Calculated properties

Task: estimate the GGA-PBE result for Zn₆STe₅ (Cm) ((010) plane strained biaxially by +2%).
Answer: maximum distance from Te to its first-shell neighbors 2.745 Å and perpendicular strain ε_⊥ along the (010) normal -1.295 %

Q: What does GGA-PBE give for CdHg₂Te₃ (C2) (-1.5% strain applied along the [100] axis)?
A: The maximum distance from Te to its first-shell neighbors is 2.945 Å and the mean strain normal to the load axis is 0.850 %.

Task: estimate the DFT-LDA result for Hg₇SeSTe₅ (Cm) ((001) plane strained biaxially by -0.75%).
Answer: maximum distance from Te to its first-shell neighbors 2.803 Å and perpendicular strain ε_⊥ along the (001) normal 0.713 %

Q: What does GGA-PBEsol give for ordered Mg₀.₄Hg₀.₆Te (Imm2)?
A: The maximum distance from Te to its first-shell neighbors is 2.827 Å.

Q: What does r2SCAN meta-GGA give for CdHgZnTe₃ (Imm2) ((001) plane strained biaxially by -1.5%)?
A: The maximum distance from Te to its first-shell neighbors is 2.825 Å and the perpendicular strain ε_⊥ along the (001) normal is 1.878 %.

Q: What does GGA-PBEsol give for MnTe (Cmcm) (+3% biaxial strain in the (001) plane)?
A: The maximum distance from Te to its first-shell neighbors is 2.890 Å and the perpendicular strain ε_⊥ along the (001) normal is -2.856 %.

Task: estimate the rev-vdW-DF2 result for W₂Ti₂SeSTe₆ (Pm) ((001) plane strained biaxially by -0.75%).
Answer: maximum distance from Te to its first-shell neighbors 2.808 Å and perpendicular strain ε_⊥ along the (001) normal 0.488 %

Task: estimate the r2SCAN+D3(BJ) result for WMo₃S₆Te₂ (Imm2) ((010) plane strained biaxially by -1.5%).
Answer: maximum distance from Te to its first-shell neighbors 2.704 Å and perpendicular strain ε_⊥ along the (010) normal 0.636 %